Calculated properties

Crystal & Space group & System & Functional & E$_{strain}$ [meV per atom] & Mean in-plane stress σ$_{∥}$ (positive = tensile) [GPa] \\
\hline
1T-hafnium diselenide & P$\bar{3}$m1, no. 164 & -1.5% (0001) biaxial strain & DFT-LDA & 5.146 & -2.295 \\
W$_{2}$MoSi$_{6}$ & C222, no. 21 & +1% (001) biaxial strain & GGA-PBE & 3.205 & 3.806 \\